Simulation summary

crystal & system & theory & remark & isotropic ²⁹Si hyperfine coupling a [MHz] & axial ²⁹Si hyperfine coupling b (A∥ = a + 2b) [MHz] \\
\hline
c-Si & Sn_Si–C_i complex, charge -1, spin 1/2, about Cs symmetry, nucleus: Si with 1 C at 1.79 Å and 3 Si at 2.32 to 2.41 Å, 3.1 Å from the atom with the most spin & PBEsol on HSE06 geometries & probably depends on the cell's size; the isotropic part lacks core polarization & -50.1 & -0.44 \\